cobalt platinum bromide (CoPtBr₆) in C2/m, ferromagnetic / r2SCAN+rVV10 / maximum local spin moment 2.569 Bohr magnetons
lanthanum chromium copper phosphide (La₂CrCu₃P₄) in P4̄m2, in the unit cell of La₂CrIr₃P₄ / LDA+SOC / maximum local spin moment 3.051 Bohr magnetons / maximum magnitude of the site-projected orbital moment 0.011 Bohr magnetons